Simulation summary

bare Ru(0001), reaction Hf(NMe2)4 → C8H23HfN4* + H* (by C-H scission; Hf(NMe2)4 = tetrakis(dimethylamido)hafnium) at a full inhibitor layer of methanethiol (bound by MeSH → CH3S* + ½ H2; 6.3 per nm²), 1.57 nm² cell / r2SCAN+rVV10 / d_TS(C–H), reacting atoms 1.63 angstrom / d_TS(H–Ru), reacting atoms 1.81 angstrom / d_TS(C–Ru), reacting atoms 2.95 angstrom
bare Cu(111) slab, reaction Hf(NMe2)4 → C8H23HfN4* + H* (by C-H scission; Hf(NMe2)4 = tetrakis(dimethylamido)hafnium) at a full inhibitor layer of CF3COOH (bound by CF3COOH → C2O2F3* + ½ H2; 6.1 per nm²), A = 1.48 nm² per cell / r2SCAN+rVV10 (remark: a surface atom is drawn up, over an unknown barrier; an unconfirmed saddle; the inhibitors move aside, over an unknown barrier) / d_TS(C–H), reacting atoms 1.60 angstrom / d_TS(H–Cu), reacting atoms 1.78 angstrom / d_TS(C–Cu), reacting atoms 3.37 angstrom
bare Mo(110), reaction Ru(EtCp)2 → C14H17Ru* + H* (by C-H scission; Ru(EtCp)2 = bis(ethylcyclopentadienyl)ruthenium) at a full inhibitor layer of ethanol (bound by EtOH → C2H5O* + ½ H2; 5.9 per nm²), less one molecule per cell,, 1.54 nm² cell / r2SCAN+rVV10 (remark: the reference layer relaxed to a lower form) / d_TS(C–H), reacting atoms 1.46 angstrom / d_TS(H–Mo), reacting atoms 2.00 angstrom / d_TS(C–Mo), reacting atoms 2.59 angstrom
bare (100) face of TiN, reaction Ru(EtCp)2 → C14H17Ru* + H* (by C-H scission, on the surface's metal atoms; Ru(EtCp)2 = bis(ethylcyclopentadienyl)ruthenium) at a full inhibitor layer of butanal (bound by butanal → C4H7O* + ½ H2; 5.6 per nm²), A = 1.78 nm² per cell / r2SCAN+rVV10 (remark: an unconfirmed saddle) / d_TS(C–H), reacting atoms 1.79 angstrom / d_TS(H–Ti), reacting atoms 2.18 angstrom / d_TS(C–Ti), reacting atoms 2.20 angstrom